DFT results

crystal & symmetry & functional & remark & result \\
\hline
low-cristobalite GaPO4 & - & r²SCAN & signs depend on the cell's orientation & electrons' part of the Pockels coefficient (r63) 0.45 pm/V; electrons' part of the Pockels coefficient (r52) 0.45 pm/V; electrons' part of the Pockels coefficient (r41) 0.46 pm/V \\
CrMnK3O8 & R3m & r²SCAN & signs depend on the cell's orientation & electrons' part of the Pockels coefficient (r33) -28.6 pm/V; electrons' part of the Pockels coefficient (r13) 5.20 pm/V; electrons' part of the Pockels coefficient (r51) 4.42 pm/V; electrons' part of the Pockels coefficient (r22) 0.47 pm/V \\
ZnIn2Te3Se & P1 & r2SCAN and r2SCAN+rVV10 & signs depend on the cell's orientation & electrons' part of the Pockels coefficient (r63) 4.61 pm/V; electrons' part of the Pockels coefficient (r52) 4.68 pm/V; electrons' part of the Pockels coefficient (r41) 4.67 pm/V; electrons' part of the Pockels coefficient (r13) -0.50 pm/V; electrons' part of the Pockels coefficient (r53) -0.37 pm/V; electrons' part of the Pockels coefficient (r51) -0.63 pm/V \\
BaP & P-62m & r2SCAN and r2SCAN+rVV10 & signs depend on the cell's orientation & electrons' part of the Pockels coefficient (r11) 0.07 pm/V \\
GaYBa2S5 & Cmc2_1 & r2SCAN and r2SCAN+rVV10 & signs depend on the cell's orientation & electrons' part of the Pockels coefficient (r23) -0.78 pm/V; electrons' part of the Pockels coefficient (r42) -0.79 pm/V; electrons' part of the Pockels coefficient (r33) -0.59 pm/V; electrons' part of the Pockels coefficient (r13) 0.81 pm/V; electrons' part of the Pockels coefficient (r51) 0.88 pm/V \\
Sr2TaN3 & Cmc21 & r²SCAN & signs depend on the cell's orientation & electrons' part of the Pockels coefficient (r33) 1.85 pm/V; electrons' part of the Pockels coefficient (r23) -0.88 pm/V; electrons' part of the Pockels coefficient (r42) -0.86 pm/V; electrons' part of the Pockels coefficient (r13) -0.34 pm/V; electrons' part of the Pockels coefficient (r51) -0.34 pm/V \\
YBO2Se & Cmc21 & r²SCAN & signs depend on the cell's orientation & electrons' part of the Pockels coefficient (r51) -0.22 pm/V; electrons' part of the Pockels coefficient (r13) -0.18 pm/V; electrons' part of the Pockels coefficient (r42) -0.26 pm/V; electrons' part of the Pockels coefficient (r33) 0.24 pm/V; electrons' part of the Pockels coefficient (r23) -0.31 pm/V \\
GaLa3O6 & Cmc2_1 & r²SCAN & signs depend on the cell's orientation & electrons' part of the Pockels coefficient (r51) -0.38 pm/V; electrons' part of the Pockels coefficient (r13) -0.39 pm/V; electrons' part of the Pockels coefficient (r23) -0.26 pm/V; electrons' part of the Pockels coefficient (r33) 0.52 pm/V; electrons' part of the Pockels coefficient (r42) -0.25 pm/V \\
half-Heusler NiDySb & - & r²SCAN & signs depend on the cell's orientation & electrons' part of the Pockels coefficient (r41) 2.89 pm/V \\
SrBa3N2F2 & Cm & r²SCAN & signs depend on the cell's orientation & electrons' part of the Pockels coefficient (r42) 1.86 pm/V; electrons' part of the Pockels coefficient (r33) -3.16 pm/V; electrons' part of the Pockels coefficient (r23) 1.91 pm/V; electrons' part of the Pockels coefficient (r21) -1.08 pm/V; electrons' part of the Pockels coefficient (r62) -1.27 pm/V; electrons' part of the Pockels coefficient (r53) -1.62 pm/V \\
Ca2NbO3N & Cmc21 & r²SCAN & signs depend on the cell's orientation & electrons' part of the Pockels coefficient (r33) 3.72 pm/V; electrons' part of the Pockels coefficient (r13) 1.02 pm/V; electrons' part of the Pockels coefficient (r23) -0.37 pm/V; electrons' part of the Pockels coefficient (r51) 0.83 pm/V; electrons' part of the Pockels coefficient (r42) -0.36 pm/V \\
Cu3P11 & Cm & r²SCAN & signs depend on the cell's orientation & electrons' part of the Pockels coefficient (r62) 1.28 pm/V; electrons' part of the Pockels coefficient (r21) 1.23 pm/V; electrons' part of the Pockels coefficient (r42) -0.85 pm/V; electrons' part of the Pockels coefficient (r11) -0.62 pm/V; electrons' part of the Pockels coefficient (r23) -0.83 pm/V; electrons' part of the Pockels coefficient (r33) -0.71 pm/V \\